DFT results

We ran BEEF-vdW on Te_Se (3-fold site) in LaZr4Se8 (lanthanum zirconium selenide) in #166 (1 in 16) (remark: doubtful: it includes the strain energy of another functional's geometry) and found that its energy of substitution is 0.76 eV.

We ran r²SCAN on Li_Pd in Y2Pd2In intermetallic in #127 (1 in 12) and found that its energy of substitution is 1.66 eV.

When C_B in FeNiB (iron nickel boride) in #62 (1 in 8) is calculated with OFR2 (remark: doubtful: it includes the strain energy of another functional's geometry), the energy of substitution is 1.51 eV.

When Pd_Ca in brownmillerite dicalcium aluminate (1 in 8) is calculated with r²SCAN+rVV10, the energy of substitution is 7.26 eV.

We ran PBEsol on Hg_Cd in ordered Cd0.25Zn0.75Te in #1 (1 in 4) and found that its energy of substitution is 0.48 eV.

We ran r²SCAN on Ge substituting for C in LuB2C in Pbam (1 in 8) and found that its energy of substitution is 3.89 eV.

We ran HSE06 on Hg substituting for Ga (site 1 of 3) in Ca4MgGa3 in P4/mmm (1 in 12) and found that its energy of substitution is -0.27 eV.

We ran PBEsol on Cu_Ge in Heusler MnCo2Ge (1 in 8) and found that its energy of substitution is 1.41 eV.